Q: What does r2SCAN meta-GGA give for hexagonal BaAu$_{2}$(10$\bar{1}$1) surface in P6/mmm, no. 191 (remark: on (10−11), next to Au and Ba)?
A: The barrier to splitting adsorbed N2 in r2SCAN is 5.05 eV, the barrier to splitting gaseous N2 in r2SCAN is 4.90 eV, the energy of N2's fragments side by side in r2SCAN is 4.46 eV and the transition-state energy for splitting N2 in r2SCAN is 4.902 eV.

Q: What does r2SCAN meta-GGA give for the (10-11) surface of Co4AlGe3 in R3 (remark: on the second side of (10−11), next to Al, Co and Ge)?
A: The barrier to splitting adsorbed N2 in r2SCAN is 2.54 eV, the barrier to splitting gaseous N2 in r2SCAN is 1.59 eV, the energy of N2's fragments side by side in r2SCAN is 1.00 eV and the transition-state energy for splitting N2 in r2SCAN is 1.593 eV.

Q: What does r2SCAN meta-GGA give for the (001) surface of Y4Fe3Al16 in P4/mmm (remark: on the Al side of (001), next to Al and Fe)?
A: The barrier to splitting adsorbed N2 in r2SCAN is 0.87 eV and the energy of N2's fragments side by side in r2SCAN is -2.37 eV.

Task: estimate the r2SCAN meta-GGA result for rhombohedral PtAu(01$\bar{1}$2) surface in R$\bar{3}$m, no. 166 (remark: on (01−12), next to Au and Pt).
Answer: barrier to splitting adsorbed N2 in r2SCAN 4.79 eV, barrier to splitting gaseous N2 in r2SCAN 4.43 eV, energy of N2's fragments side by side in r2SCAN 3.49 eV and transition-state energy for splitting N2 in r2SCAN 4.434 eV

Task: estimate the r2SCAN meta-GGA result for L12 Fe$_{3}$Ga(111) surface (remark: on (111), next to Fe and Ga).
Answer: barrier to splitting adsorbed N2 in r2SCAN 2.22 eV, barrier to splitting gaseous N2 in r2SCAN 1.86 eV and transition-state energy for splitting N2 in r2SCAN 1.860 eV

Q: What does r2SCAN meta-GGA give for MAX-phase Mn$_{2}$GaC(10$\bar{1}$0) surface (remark: on (10−10), next to Ga and Mn)?
A: The barrier to splitting adsorbed N2 in r2SCAN is 2.50 eV, the barrier to splitting gaseous N2 in r2SCAN is 2.41 eV, the energy of N2's fragments side by side in r2SCAN is 0.43 eV and the transition-state energy for splitting N2 in r2SCAN is 2.410 eV.